Calculated properties

hydroxylated (-111) surface of monoclinic HfO2 with 2.3 terminal OH/nm² and 2.3 bridging OH/nm², band of the C-H stretch of CH3 bonded to Al and Hf (the higher in wavenumber of 2 such; one mode per cell) at the reacting site after the step O-H* + AlMe3 → O-AlMe2* + CH4, lateral cell size 1.3 nm² by rev-vdW-DF2 (remark: such values missed their lab check in r2SCAN+rVV10; the product may have lower forms) → ω_harm 2925 cm-1
α-quartz SiO2(10-10) with 7.6 vicinal silanols per nm², band of the O-H stretch of hydrogen-bonded OH bonded to Hf and Si (the lower in wavenumber of 2 such; one mode per cell) at the reacting site after the step O-H* + HfCl4 → O-HfCl3* + HCl, lateral cell size 1.3 nm² by PBEsol (remark: such values missed their lab check in r2SCAN+rVV10; the product may have lower forms) → ω_harm 3049 cm-1
zinc blende gallium(III) arsenide, complex of a Si-for-As substitution and an As vacancy defect (Si_As–Vac_As), charge +2, Cs symmetry, local vibrational mode: the 3rd highest of 3, mainly a stretch of Ga-Si by PBEsol at r2SCAN's lattice → harmonic frequency calculated in the 64-atom host supercell with one k-point 335 cm-1
rutile (titania), complex of a Ti vacancy defect and H in an interstitial position (Vac_Ti–H_i), charge -3, Cs symmetry, local vibrational mode: the highest of 2, mainly a stretch of O-H by PBEsol at r2SCAN's lattice (remark: the perfect host has unstable modes in r2SCAN) → harmonic vibrational wavenumber 3456 cm-1
Ru(0001), with a quarter layer of O in hcp hollows (2×2), band of the antisymmetric deformation of CH3 bonded to Si (mixed with the antisymmetric deformation of CH3 bonded to N; umbrella of CH3 bonded to N; 7 modes per cell) at the reacting site after the step SiMe3(NMe2) → SiMe3* + NMe2*, 1.0 nm² cell by rev-vdW-DF2 (remark: such values missed their lab check in r2SCAN+rVV10; the product may have lower forms) → intensity-weighted average harmonic wavenumber 1401 cm-1
hydroxylated α-Al2O3(0001) surface with 15.3 bridging OH groups per nm², band of the Mo-Cl stretch of Cl bonded to Mo (3 modes per cell) at the reacting site after the step O-H* + MoCl5 → O-MoCl4* + HCl, lateral cell size 1.4 nm² by r2SCAN+rVV10 (remark: such values missed their lab check in r2SCAN+rVV10; the product may have lower forms; less sure, as it couples to atoms that were held) → intensity-weighted average harmonic wavenumber 359 cm-1, vibrational wavenumber in the harmonic approximation with hydrogen exchanged for deuterium 352 cm-1
β-Si3N4(0001) with 6.0 NH2/nm² and 6.0 NH/nm², band of the bend of CH bonded to two C and Ru (mixed with the C-C stretch of CH bonded to two C and Ru; the highest in wavenumber of 7 such; 2 modes per cell) at the reacting site after the step Ru(chd)(CO)3 → Ru(chd)(CO)2* + CO (chd = 1,3-cyclohexadiene), lateral cell size 1.5 nm² by PBEsol (remark: such values missed their lab check in r2SCAN+rVV10; the product may have lower forms) → intensity-weighted average harmonic wavenumber 1386 cm-1
2H-tungsten disulphide, complex of a C-for-S substitution and a W vacancy defect (C_S–Vac_W), 2H polytype, at the measured lattice, charge 0, C1 symmetry, local vibrational mode: the 3rd highest of 6 by RPBE → harmonic vibrational wavenumber 482 cm-1
bare Ir(111), gain peak (mostly the rock of CH3 bonded to N; the higher in wavenumber of 2 such) in the infrared difference spectrum (after less before, reacting groups only, field normal to the surface, 20 cm-1 line width) of the step Ti(NMe2)4 → Ti(NMe2)3* + NMe2*, 1.0 nm² cell by r2SCAN+rVV10 (remark: such values missed their lab check in r2SCAN+rVV10; the product may have lower forms) → ω_harm 1266 cm-1
bixbyite scandia, complex of a N-for-O substitution and a Sc vacancy defect (N_O–Vac_Sc), charge +1, C1 symmetry, local vibrational mode: the 2nd highest of 2, an asymmetric O-N-O stretch by PBEsol at r2SCAN's lattice (remark: its lab check passed, but had no case like this) → harmonic vibrational wavenumber 881 cm-1
magnesia (Fm-3m, cubic), complex of a Ti-for-Mg substitution and H in an interstitial position (Ti_Mg–H_i), charge 0, C3v symmetry, local vibrational mode: the highest of 2, mainly a stretch of Ti-H by r2SCAN → harmonic vibrational wavenumber 2055 cm-1, wavenumber ν̃ in the harmonic approximation for ²H on the defect's H site 1469 cm-1
zinc-blende InP (F-43m), C on P's site next to P on In's site, charge +1, C3v symmetry, local vibrational mode: the 2nd highest of 8 found about its light atoms, 2-fold degenerate by RPBE at r2SCAN's lattice (remark: further local modes may be missing) → harmonic frequency calculated in the 64-atom host supercell with one k-point 450 cm-1
diamond-cubic germanium (Fd-3m, cubic), complex of substitutional Sb and substitutional Si (Sb_Ge–Si_Ge), at the measured lattice, charge +1, C3v symmetry, local vibrational mode: the highest of 2, 2-fold degenerate by HSE06 → harmonic frequency calculated in the 64-atom host supercell with one k-point 398 cm-1
wurtzite gallium(III) nitride, complex of a P-for-N substitution and F in an interstitial position (P_N–F_i), charge +1, Cs symmetry, local vibrational mode: the highest of 4, shared by the defect's F and P by RPBE at r2SCAN's lattice (remark: may lie within the host's longitudinal optical band) → harmonic vibrational wavenumber 743 cm-1
OH-terminated amorphous InGaZnO4 (6.9 OH nm⁻²), band of the bend of OH bonded to Ga (the higher in wavenumber of 2 such; one mode per cell) at the reacting site before the step O-GaMe2* + H2O → O-GaMe(OH)* + CH4 (earlier: GaMe3 binds at O-H and loses Me as CH4), lateral cell size 1.2 nm² by PBEsol (remark: such values missed their lab check in r2SCAN+rVV10; one small patch, and a learned potential made the glass; noisy force constants) → ω_harm 1012 cm-1
cubic Y2O3 (Ia-3), N on O's site next to Si on Y's site, charge +3, C1 symmetry, local vibrational mode: the highest of 5, mainly a stretch of O-N by RPBE at r2SCAN's lattice (remark: its lab check passed, but had no case like this) → harmonic vibrational wavenumber 952 cm-1
zinc blende SiGe (F-43m, cubic), complex of a B-for-Ge substitution and a Sb-for-Si substitution (B_Ge–Sb_Si), an ordered alloy, charge 0, C3v symmetry, local vibrational mode: the 2nd highest of 3 by PBEsol at r2SCAN's lattice → harmonic frequency calculated in the 64-atom host supercell with one k-point 503 cm-1
clean Mo(110) surface, band of the bend of CH bonded to two C and two Mo (mixed with the C-C stretch of CH bonded to two C and Mo; C-C stretch of CH bonded to two C and two Mo; the 2nd highest in wavenumber of 7 such; one mode per cell) at the reacting site after the step RuCp2 → Ru(C5H5)* + C5H5*, lateral cell size 1.1 nm² by PBEsol (remark: such values missed their lab check in r2SCAN+rVV10; the product may have lower forms) → ω_harm 1250 cm-1
AlN(10-10) slab with a single H adsorbed on every top-layer N and a single NH2 on every top-layer Al, band of the Al-N stretch of NH2 bonded to Al (2 modes per cell) at the reacting site before the step N-H* + SiMe3(NMe2) → N-SiMe3* + HNMe2, lateral cell size 0.9 nm² by r2SCAN+rVV10 → intensity-weighted average harmonic wavenumber 733 cm-1, vibrational wavenumber in the harmonic approximation with hydrogen exchanged for deuterium 706 cm-1